Computed values

Q: What does r2SCAN+rVV10 give for NH₃(ads) on clean Ni(100) (adsorbed as the whole molecule, 1.04 per square nanometre)?
A: The length of the shortest adsorbate-to-surface N-Ni bond is 1.99 Å and the largest adsorption-induced change in N-H bond length is 0.003 Å.

Task: estimate the rev-vdW-DF2 result for SiH₃N(C(CH₃)(NCH₃))(CH₃) on the Ni-terminated δ-Ni₂Si(100) surface (b < a < c) (remark: some starts fell apart, so it may be short-lived).
Answer: d(N_ads–Ni_surf), shortest 1.94 Å, d(Si_ads–Ni_surf), shortest 2.23 Å, d(H_ads–Ni_surf), shortest 1.55 Å, maximum C–N bond distance in the adsorbate 1.47 Å, C-C bond length of the adsorbed species 1.51 Å and N–Si bond distance in the adsorbate 1.79 Å